Computed values

Within r²SCAN, CoCu21Ge3 [Cmcm] is found to have a density of 9.05 g/cm³, an energy relative to competing phases of 35 meV per atom, a cohesive energy (E_coh) of 3.90 eV atom⁻¹ and a total DOS at the Fermi energy of 0.31 per eV per atom. Within r²SCAN, NaHf3SnB5 [P-3m1] is found to have a density of 9.07 g/cm³, an energy relative to competing phases of 56 meV per atom, a cohesive energy (E_coh) of 6.27 eV atom⁻¹ and a total DOS at the Fermi energy of 0.14 per eV per atom. Experiment gives HfO2 (monoclinic, P21/c) a cohesive energy of 7.6959 eV per atom (0 K). Experiment gives HfO2 (phase not stated) a density of 10 g/cm³. Within r²SCAN, HfO2 [P-3m1] is found to have a density of 8.00 g/cm³ and a cohesive energy (E_coh) of 7.52 eV atom⁻¹. La2ThTe5 [Pnma] was studied in r²SCAN, where its density equals 7.00 g/cm³, its energy relative to competing phases equals -26 meV per atom and its cohesive energy (E_coh) equals 4.88 eV atom⁻¹. Within r²SCAN, RuAuAl2 [P4/mmm] is found to have a density of 10.16 g/cm³, an energy relative to competing phases of 14 meV per atom, a cohesive energy (E_coh) of 4.84 eV atom⁻¹ and a total DOS at the Fermi energy of 0.26 per eV per atom. Within r²SCAN, Ti47VGe47B [Pm] is found to have a density of 6.27 g/cm³, an energy relative to competing phases of 57 meV per atom, a cohesive energy (E_coh) of 4.92 eV atom⁻¹ and a total DOS at the Fermi energy of 0.24 per eV per atom. Within r²SCAN+rVV10, As7I3 [P-3] is found to have a density of 4.71 g/cm³, an energy relative to competing phases of 19 meV per atom and a cohesive energy (E_coh) of 2.64 eV atom⁻¹. Within r²SCAN, V6TcRu [I4/mmm] is found to have a density of 7.91 g/cm³, an energy relative to competing phases of 9 meV per atom, a cohesive energy (E_coh) of 5.40 eV atom⁻¹ and a total DOS at the Fermi energy of 0.56 per eV per atom. Measurements on Al4GeO8 (phase not stated) find a density of 3.63 g/cm³. Within r²SCAN, Al4GeO8 [P21/c] is found to have a density of 4.55 g/cm³, an energy relative to competing phases of 36 meV per atom and a cohesive energy (E_coh) of 6.09 eV atom⁻¹. MgHf(BO3)2 [R-3] was studied in r²SCAN, where its density equals 5.43 g/cm³, its energy relative to competing phases equals 5 meV per atom and its cohesive energy (E_coh) equals 6.82 eV atom⁻¹. Within r²SCAN+rVV10, Na2SnGeP2 [Pmc21] is found to have a density of 3.57 g/cm³, an energy relative to competing phases of 14 meV per atom and a cohesive energy (E_coh) of 3.18 eV atom⁻¹. Within r²SCAN, RbBa3TaO6 [R-3c] is found to have a density of 6.53 g/cm³, an energy relative to competing phases of 0 meV per atom and a cohesive energy (E_coh) of 5.79 eV atom⁻¹.